{"formula": "intermediate of the gas-phase oxidative addition Ru(dmbd)(CO)2 + HCl → RuH(dmbd)Cl(CO)2", "case": "singlet, with both the old and the new bonds; dmbd: 2,3-dimethylbutadiene", "xc": "ωB97M-V//ωB97X-D3(BJ)", "remark": "not checked against measurements", "ΔH(298 K) relative to separated reactants [kJ mol⁻¹]": -35.0}
{"formula": "intermediate of the gas-phase ligand exchange CoCp2 + AlH3 → CoHCp + AlH2Cp", "case": "doublet, with both the old and the new bonds", "xc": "ωB97M-V//ωB97X-D3(BJ)", "remark": "not checked against measurements", "ΔH(298 K) relative to separated reactants [kJ mol⁻¹]": -60.0}
{"formula": "the product complex of the gas-phase ligand exchange In(CH3)3 + BCl3 → In(CH3)2Cl + BCl2CH3", "case": "singlet", "xc": "ωB97M-V//ωB97X-D3(BJ)", "remark": "not checked against measurements", "ΔH(298 K) relative to separated reactants [kJ mol⁻¹]": -150.1}
{"formula": "product complex for HN(CH3)2 + Si(OCH3)(OSiH3)3 → Si(OH)(OSiH3)3 + N(CH3)3 in the gas phase", "case": "singlet; second reactant: a molecular model of a methoxy group; surface modeled: silica", "xc": "ωB97M-V//ωB97X-D3(BJ)", "remark": "not checked against measurements", "ΔH(298 K) relative to separated reactants [kJ mol⁻¹]": -86.3}
{"formula": "an intermediate of the gas-phase ligand exchange Ru(EtCp)2 + Al(CH3)3 → Ru(EtCp)(CH3) + Al(EtCp)(CH3)2", "case": "singlet, with both the old and the new bonds", "xc": "ωB97M-V//ωB97X-D3(BJ)", "remark": "not checked against measurements", "ΔH(298 K) relative to separated reactants [kJ mol⁻¹]": 129.3}
{"formula": "pre-reaction complex of the gas-phase ligand exchange Pt(CH2CHCH2)2 + AlCl3 → Pt(CH2CHCH2)Cl + Al(CH2CHCH2)Cl2", "case": "multiplicity: singlet", "xc": "PBE0-D3(BJ)//ωB97X-D3(BJ)", "remark": "not checked against measurements", "ΔH(298 K) relative to separated reactants [kJ mol⁻¹]": -99.8}
{"formula": "an intermediate of the gas-phase addition MoOF4 + BH3 → MoH(BH2O)F4", "case": "singlet, with both the old and the new bonds", "xc": "PBE0-D3(BJ)//ωB97X-D3(BJ)", "remark": "not checked against measurements", "ΔH(298 K) relative to separated reactants [kJ mol⁻¹]": -32.9}
{"formula": "reactant-side complex along the gas-phase abstraction path from MoCl4 + SiH3 to MoCl3 + SiH3Cl", "case": "2S + 1 = 4", "xc": "ωB97M-V//ωB97X-D3(BJ)", "remark": "not checked against measurements", "ΔH(298 K) relative to separated reactants [kJ mol⁻¹]": -58.8}
{"formula": "intermediate of the gas-phase ligand exchange Ru(MeCp)2 + AlH3 → RuH(MeCp) + AlH2(MeCp)", "case": "in the singlet state, with the new bonds and those yet to be cleaved", "xc": "PBE0-D3(BJ)//ωB97X-D3(BJ)", "remark": "not checked against measurements", "ΔH(298 K) relative to separated reactants [kJ mol⁻¹]": -32.2}
{"formula": "complex of ReHCl4 with SiH3SiH2Cl formed when ReCl5 and Si2H6 exchange ligands in the gas phase", "case": "S = 1", "xc": "PW6B95-D3(BJ)//ωB97X-D3(BJ)", "remark": "not checked against measurements; strong spin-orbit coupling is left out", "ΔH(298 K) relative to separated reactants [kJ mol⁻¹]": -57.2}
{"formula": "pre-reaction complex of the gas-phase ligand exchange SiCl(CH3)3 + Al(CH3)3 → Si(CH3)4 + Al(CH3)2Cl", "case": "multiplicity: singlet", "xc": "PW6B95-D3(BJ)//ωB97X-D3(BJ)", "remark": "not checked against measurements", "ΔH(298 K) relative to separated reactants [kJ mol⁻¹]": -37.0}
{"formula": "pre-reaction complex of the gas-phase protolysis WCl5 + (CH3)3CNH2 → W((CH3)3CNH)Cl4 + HCl", "case": "multiplicity = 2", "xc": "PW6B95-D3(BJ)//ωB97X-D3(BJ)", "remark": "not checked against measurements; strong spin-orbit coupling is left out", "ΔH(298 K) relative to separated reactants [kJ mol⁻¹]": -127.8}